First-principles data

Task: estimate the DFT-PBEsol result for tetragonal HfZr4Zn in P4/mmm, no. 123.
Answer: density of states N(E) averaged over approximately EF ± 0.2 eV 1.209 states/eV per atom, polycrystalline shear modulus in the Voigt-Reuss-Hill approximation 33.49 GPa, aggregate Young's modulus Y (VRH) 90.57 GPa, second-order elastic constant C11 148.6 GPa, second-order elastic constant C12 58.58 GPa and second-order elastic constant C13 95.32 GPa

Q: What does HISS give for a (100)-oriented film of Zr2Co2Sn (film thickness ~11 Å, plane indexed on the ordered lattice, Mn replacing the outermost Co atoms)?
A: The density of states N(E) averaged over approximately EF ± 0.2 eV is 0.339 states/eV per atom, the spin polarization ratio near the Fermi energy is 47.70 % and the largest atomic spin magnetic moment is 4.400 Bohr magnetons.